Calculated properties

1. rhombohedral Ba7Ir(BO3)6 (R-3, rhombohedral): r²SCAN square root of the per-axis mean-square displacement (MSD) of Ba at 298 K 0.099 Å, square root of the per-axis mean-square displacement (MSD) of Ir at 298 K 0.069 Å, square root of the per-axis mean-square displacement (MSD) of B at 298 K 0.088 Å, square root of the per-axis mean-square displacement (MSD) of O at 298 K 0.105 Å
2. orthorhombic BaSmCuS3 (Cmcm, orthorhombic): r²SCAN Fröhlich α (electrons) 1.66, e⁻ polaron binding energy 51 meV, polaron effective mass m*p (electron) 0.83 m_0, Fröhlich electron-phonon coupling parameter for holes 2.01, h⁺ polaron binding energy 61 meV, polaronic hole mass 1.3 m_0
3. LaInOSe2 (P4/nmm): HSE06 + SOC 900 K thermoelectric power (TEP) without doping -111 uV/K
4. BaAg (Pnma): r²SCAN Drude plasma frequency in the a direction 2.4 eV, b-axis plasma energy 2.9 eV, Drude plasma energy ħω_p in the c direction 2.5 eV
5. NiU2O6 (P321), at 300 K: r2SCAN+U intragranular κ_lat along the a axis (grain size 100 nm) 3.1 W/mK, intragrain lattice thermal conductivity along b for a grain size of 100 nm 3.1 W/mK, grain-interior phonon thermal conductivity parallel to c at 100 nm grain size 4.8 W/mK
6. GaS (R3m): r2SCAN+rVV10 phonon contribution to the Helmholtz free energy (T = 50 K) 41 meV per atom, phonon contribution to the Helmholtz free energy (T = 100 K) 38 meV per atom, phonon contribution to the Helmholtz free energy (T = 200 K) 23 meV per atom, phonon contribution to the Helmholtz free energy (T = 298 K) -2 meV per atom, phonon contribution to the Helmholtz free energy (T = 600 K) -118 meV per atom, phonon contribution to the Helmholtz free energy (T = 1000 K) -332 meV per atom
7. tetragonal Nb3Si: r²SCAN square root of the per-axis mean-square displacement (MSD) of Nb at 0 K 0.034 Å, square root of the per-axis mean-square displacement (MSD) of Si at 0 K 0.045 Å
8. cubic ordered Mg0.75Hg0.25Se (P-43m, cubic): r2SCAN and r2SCAN+rVV10 maximum Pockels coefficient r_max 5.18 pm/V, maximum electro-optic figure of merit n³r 63.9 pm/V, maximum electro-optic figure of merit n³r/ε (ε along the field) 6.93 pm/V, real part of the refractive index 2.31
9. monoclinic Ga3AsTe2Se (Cm, monoclinic): r2SCAN+rVV10 (remark: without LO-TO splitting) highest Γ-point phonon frequency 281 cm⁻¹
10. monoclinic Ba2Sc2(B2O5)(BO3)2 (C2/c, monoclinic), electrons as charge carriers: HSE06 + SOC Seebeck coefficient α for a doping density of 1e+18/cm³ at 900 K -706 uV/K, Seebeck coefficient α for a doping density of 1e+19/cm³ at 900 K -507 uV/K, Seebeck coefficient α for a doping density of 1e+20/cm³ at 900 K -308 uV/K, Seebeck coefficient α for a doping density of 1e+21/cm³ at 900 K -100 uV/K
11. tetragonal Ba9Ge4O (I4/m, tetragonal), hole carriers: HSE06 + SOC Seebeck coefficient α for a doping density of 1e+18/cm³ at 300 K 598 uV/K, Seebeck coefficient α for a doping density of 1e+19/cm³ at 300 K 402 uV/K, Seebeck coefficient α for a doping density of 1e+20/cm³ at 300 K 219 uV/K, Seebeck coefficient α for a doping density of 1e+21/cm³ at 300 K 72 uV/K
12. HgGa4As4Se (R3m): r2SCAN + SOC (remark: The undoped crystal's own electrons and holes change the coefficient by 10 μV/K or more up to 10¹⁸ per cm³ at 600 K and up to 10¹⁹ at 900 K, and the second set's often at heavier doping and lower temperature too. Those values, of which some even have their sign reversed, hang on the gap, and on giving electrons and holes the same relaxation time. r2SCAN usually makes a gap too narrow. HSE06 gives these bands a gap of 0.90 eV) intrinsic Saa(300 K) -552 uV/K, intrinsic Saa(600 K) -318 uV/K, intrinsic Saa(900 K) -221 uV/K, intrinsic Seebeck coefficient along the c axis at 300 K -800 uV/K, intrinsic Seebeck coefficient along the c axis at 600 K -430 uV/K, intrinsic Seebeck coefficient along the c axis at 900 K -309 uV/K
13. rhombohedral Mg2ScNbO6 (R3, rhombohedral): r²SCAN mean onsite force constant of the magnesium atoms 165 N/m, mean onsite force constant of the scandium atoms 266 N/m, mean onsite force constant of the niobium atoms 498 N/m, mean onsite force constant of the oxygen atoms 209 N/m
14. tetragonal Mn2GeSe4 (I-42m, tetragonal): r2SCAN+rVV10 Mn-projected ⟨ωph⟩ 166 cm⁻¹, Ge-projected ⟨ωph⟩ 198 cm⁻¹, Se-projected ⟨ωph⟩ 142 cm⁻¹
15. rhombohedral Au4SnP10 (R3m, rhombohedral): r2SCAN + SOC (remark: The undoped crystal's own electrons and holes change the coefficient by 10 μV/K or more up to 10²⁰ per cm³ at 300 K, up to 10²⁰ at 600 K and up to 10²¹ at 900 K, and the second set's often at heavier doping and lower temperature too. Those values, of which some even have their sign reversed, hang on the overlap, and on giving electrons and holes the same relaxation time. r2SCAN can close a real gap. HSE06 gives these bands no gap) undoped electrical conductivity over relaxation time along the a axis at 300 K 19 ×10¹⁸ per Ω m s, undoped electrical conductivity over relaxation time along the a axis at 600 K 19 ×10¹⁸ per Ω m s, undoped electrical conductivity over relaxation time along the a axis at 900 K 21 ×10¹⁸ per Ω m s, c-axis electrical conductivity per relaxation time σ/τ of the undoped material at 300 K 16 ×10¹⁸ per Ω m s, c-axis electrical conductivity per relaxation time σ/τ of the undoped material at 600 K 17 ×10¹⁸ per Ω m s, c-axis electrical conductivity per relaxation time σ/τ of the undoped material at 900 K 19 ×10¹⁸ per Ω m s
16. orthorhombic CuCrHfS4 (Imma, orthorhombic), temperature: 600 K: r²SCAN lattice component of thermal conductivity (κl) 3.2 W/mK, κ_lat without phonon-isotope scattering 3.2 W/mK, lattice thermal conductivity at a grain size of 100 nm 2.0 W/mK, lattice thermal diffusivity (D_lat) 1.5 mm²/s, ρc_v 2.16 MJ/(m³ K), heat-capacity-weighted anharmonic linewidth (% of frequency) 4.1
17. AuOF (R-3): r²SCAN Fröhlich α (electrons) 1.18, e⁻ polaron binding energy 51 meV, polaron effective mass m*p (electron) 2.2 m_0, Fröhlich electron-phonon coupling parameter for holes 1.89, h⁺ polaron binding energy 82 meV, polaronic hole mass 6.6 m_0
18. ScP5 (P21/m): r²SCAN wavenumber ν̃ of the most intense IR line 253 cm⁻¹, integrated IR intensity (strongest peak) 212 km/mol, sum of IR intensities 794 km/mol, largest ωLO among the polar modes 488 cm⁻¹
19. orthorhombic Mg(XeF2)2(AsF6)2 (Pbam, orthorhombic): r2SCAN+rVV10 and r2SCAN wavenumber ν̃ of the most intense IR line 548 cm⁻¹, integrated IR intensity (strongest peak) 975 km/mol, sum of IR intensities 4815 km/mol, largest ωLO among the polar modes 761 cm⁻¹
20. rhombohedral Tm2S3 (thulium sesquisulfide) (R-3c, rhombohedral), electrons as charge carriers: HSE06 Seebeck coefficient α for a doping density of 1e+18/cm³ at 900 K -783 uV/K, Seebeck coefficient α for a doping density of 1e+19/cm³ at 900 K -584 uV/K, Seebeck coefficient α for a doping density of 1e+20/cm³ at 900 K -386 uV/K, Seebeck coefficient α for a doping density of 1e+21/cm³ at 900 K -188 uV/K
21. orthorhombic FeOCl (ferric oxychloride) (Pmmn, orthorhombic), temperature: 600 K: r2SCAN+U+rVV10 intragranular κ_lat along the a axis (grain size 100 nm) 4.8 W/mK, intragrain lattice thermal conductivity along b for a grain size of 100 nm 4.2 W/mK, grain-interior phonon thermal conductivity parallel to c at 100 nm grain size 0.47 W/mK
22. orthorhombic BaCuScTe3 (Cmcm, orthorhombic), hole carriers: r2SCAN + SOC (remark: The undoped crystal's own electrons and holes change the coefficient by 10 μV/K or more up to 10¹⁹ per cm³ at 600 K and up to 10¹⁹ at 900 K, and the second set's often at heavier doping and lower temperature too. Those values hang on the gap, and on giving electrons and holes the same relaxation time. r2SCAN usually makes a gap too narrow. HSE06 gives these bands a gap of 0.60 eV) maximum power factor per unit relaxation time (PF/τ) at 300 K 3.3 ×10¹⁰ W/(m K² s), maximum power factor per unit relaxation time (PF/τ) at 600 K 11 ×10¹⁰ W/(m K² s), maximum power factor per unit relaxation time (PF/τ) at 900 K 19 ×10¹⁰ W/(m K² s)
23. hexagonal Al5C3N (P6_3mc, hexagonal): HSE06 + SOC undoped electrical conductivity over relaxation time along the a axis at 900 K 0.0010 ×10¹⁸ per Ω m s
24. orthorhombic LaGaOSe2 (Pca2_1, orthorhombic): r²SCAN rms displacement of O along the a axis at 298 K 0.084 Å, rms displacement of O along the b axis at 298 K 0.095 Å, root mean square atomic displacement (O, ∥ c, 298 K) 0.084 Å, rms displacement of Se along the a axis at 298 K 0.102 Å, rms displacement of Se along the b axis at 298 K 0.092 Å, root mean square atomic displacement (Se, ∥ c, 298 K) 0.099 Å